r²SCAN gives dimagnesium germanide (Mg2Ge) (P4/nmm) a density of states within about 0.4 eV of the Fermi level of 0.247 states/eV per atom. TASK gives the (101) surface of Ca3Ag2Zn (P4/mmm) (13.8 Å film) a density of states within about 0.2 eV of the Fermi level of 0.562 states/eV per atom.